First-principles data

[DFT (r2SCAN)] Nb₃C₂ (Fddd): ρλ figure of merit along the worst transport axis = 27.1 ×10⁻¹⁶ Ω m²
[DFT (r2SCAN)] LiTaSe₃ (C2): electron effective mass m* = 0.77 m_0